mBEEF gives the tetragonal Hf1 N1 Nb2 (100) surface in P4/nmm (6.5 Å film) a mean density of states in a window of roughly ±0.2 eV centred on E_F of 0.898 states/eV per atom.